Calculated properties

When CuAu-ordered Al0.5In0.5As [#115] is calculated with rSCAN, the average electron effective mass is 0.08 m_0.
When monoclinic ordered Ta0.25Nb0.75Se2 [#10] (+1.5% uniaxial strain along [100]) is calculated with MACE-MPA-0 (machine-learned potential), the elastic strain energy is 0.647 meV per atom and the applied uniaxial stress (σ > 0 for tension) is 0.558 GPa.
We ran PBE+D3(BJ) on trigonal Ga4Te2SeS [#156] (remark: doubtful: the gap is so narrow that the bands may be inverted) and found that its average electron effective mass is 0.10 m_0.
When orthorhombic TbLa2Mn3Ge7 [#38] is calculated with GGA-PBE, the unit-cell parameter a is 4.473 Å, the unit-cell edge length b is 4.462 Å and the c-axis lattice parameter is 26.08 Å.
We ran GGA-PBEsol on monoclinic InGaAl2O6 [#8] (-1.5% biaxial strain in the (010) plane) and found that its average electron effective mass is 0.30 m_0.
We ran WC on PbCoOSe [Cmcm] and found that its total magnetic moment per atom is 0.73 μ_B/atom.
When orthorhombic TaTiRu2Rh2Co2 [#47] is calculated with GGA-PBEsol, the V/N is 13.1 Å³/atom.
When delta-WN [#187] is calculated with GGA-PBE (remark: doubtful: it includes the strain energy of another functional's geometry), the ΔE relative to the NiAs-type structure is 98.81 meV per atom.
We ran GGA-PBE on tetragonal Ba2TaSnO6 [#123] (+1.5% biaxial strain in the (001) plane) and found that its calculated band gap is 0.00 eV.
We ran GGA-PBEsol on tetragonal Pb2GaNbO6 [#123] and found that its bulk modulus is 179 GPa.
We ran GGA-PBE on α-cristobalite SiO2 (+2.4% biaxial strain in the (001) plane, other dimensions held) and found that its mean NN distance is 1.624 Å, its minimum first-shell coordination distance d_min of Si is 1.624 Å and its first-shell Si bond distance (max.) is 1.625 Å.
We ran PET-MAD-S 1.6 (machine-learned potential) on orthorhombic In2Al2PBi3 [#25] and found that its V/N is 31.7 Å³/atom.
When rhombohedral Hf2CN [#166] is calculated with PET-MAD-S 1.6 (machine-learned potential), the V/N is 12.1 Å³/atom.
We ran HSEsol on PbMgSSe [P4/mmm] (remark: doubtful: the gap is so narrow that the bands may be crossed or inverted) and found that its calculated minimum direct band gap is 0.587 eV.
We ran r2SCAN+D3(BJ) on monoclinic Tl4Ga4SSe7 [#6] (remark: doubtful: it includes the strain energy of another functional's geometry) and found that its ΔEf is -0.47 eV/atom.
When SnGe [Fmmm] is calculated with MS2, the average DOS within approximately ±0.2 eV of the Fermi level is 0.361 states/eV per atom.